At the r2SCAN+U+rVV10 level, CaMnCl4 (I41/a) shows a lowest zone-centre optical mode frequency of 56 cm-1 and a highest zone-centre vibrational wavenumber excluding the longitudinal-optical (LO) shift of 302 cm-1.
According to r2SCAN+rVV10, Be1 F4 O4 P2 (#98) has a lowest zone-centre optical mode frequency of 9 cm-1 and a wavenumber of the highest vibrational mode at the Brillouin zone center with TO–LO splitting of 1382 cm-1.
According to r2SCAN+rVV10, CoAlSb2Se6 (P21/m) has a lowest zone-centre optical mode frequency of 30 cm-1 and a wavenumber of the highest vibrational mode at the Brillouin zone center with TO–LO splitting of 344 cm-1.
At the r2SCAN+rVV10 level, Lu2 O5 Pt1 Sr1 (#127) shows a lowest zone-centre optical mode frequency of -19 cm-1 and a highest zone-centre vibrational wavenumber excluding the longitudinal-optical (LO) shift of 789 cm-1.
At the r2SCAN+rVV10 level, Na3LaBr6 (R3) shows a lowest zone-centre optical mode frequency of 46 cm-1 and a wavenumber of the highest vibrational mode at the Brillouin zone center with TO–LO splitting of 211 cm-1.
According to r2SCAN+rVV10, CsHg4Cl5 (Cm) has a lowest zone-centre optical mode frequency of 20 cm-1 and a wavenumber of the highest vibrational mode at the Brillouin zone center with TO–LO splitting of 275 cm-1.
According to DFT (r2SCAN), Al3 Ga1 Nb2 Zr3 (#193) has a lowest zone-centre optical mode frequency of -66 cm-1 and a highest zone-centre vibrational wavenumber excluding the longitudinal-optical (LO) shift of 331 cm-1.
At the r2SCAN+rVV10 level, CsAg3TiS4 (P-43m) shows a lowest zone-centre optical mode frequency of 39 cm-1 and a wavenumber of the highest vibrational mode at the Brillouin zone center with TO–LO splitting of 451 cm-1.